Calculations on GaScIn2N4 (P1) with PET-MAD-S 1.6+D3(BJ) (machine-learned potential) yield a volume per atom of 14 Å³ per atom.
Measurements on Zr (P63/mmc) find a work function of 4.12 eV (thermionic emission). With AM05, we obtain for the (0001) surface plane of omega-phase zirconium (5.2 Å thick film) a work function Φ of 2.9 eV.